Calculated properties

At the r2SCAN+U level, SrUNbO6 in P-31c shows a magnetic moment on the uranium atom of 0.90 μ_B.